Simulation summary

[GGA-PBEsol] cubic HfPdGe (F4̄3m): total (electronic + ionic) dielectric constant = 22.0